Calculated properties

We ran harmonic transition-state theory on optB88-vdW//rev-vdW-DF2 on the bond scission of adsorbed CHNH₂ that gives CNH₂* and H* on molybdenum (111) (remark: the same calculation in rev-vdW-DF2 missed its lab check on barriers) and found that its log10(k_1/s⁻¹), forward step, T = 200 °C is 10.3, its log10(k_1/s⁻¹), forward step, T = 300 °C is 10.8, its log10(k_1/s⁻¹), forward step, T = 400 °C is 11.1 and its log10(k_rev/s⁻¹) at 300 °C, per site at unit coverages is 4.9.
When the reaction Ru(acac)* + O* → Ru(CH3C(O)CHC(CH2)O)* + OH* on Ru(10-11) (acac: acetylacetonate) is calculated with harmonic transition-state theory on rev-vdW-DF2 (remark: this method missed its lab check on barriers; close to its periodic image, so may depend on the cell's size; the barrier may be too low, as DFT didn't follow the whole path), the lg(k_f/s⁻¹) at 200 °C, site-normalised, unit coverages is 1.5, the lg(k_f/s⁻¹) at 300 °C, site-normalised, unit coverages is 3.5 and the lg(k_f/s⁻¹) at 400 °C, site-normalised, unit coverages is 4.8.